compound, case, functional, remark, Fermi contact hyperfine coupling a_iso of ¹⁷O [MHz], A_dip(¹⁷O) (A∥ = A_iso + 2A_dip) [MHz], e²qQ/h for ¹⁷O [MHz], Voronoi spin population of the atom [electrons]
monoclinic hafnium oxide, "Sc-on-Hf substitution (ScHf), charge +1, spin 1, about C1 symmetry, nucleus: O with 3 Hf at 2.05 to 2.20 Å, 4.03 Å from the atom with the most spin", PBEsol on HSE06 geometries, "a lower, rearranged state exists", -5.30, -9.39, -2.11, 0.125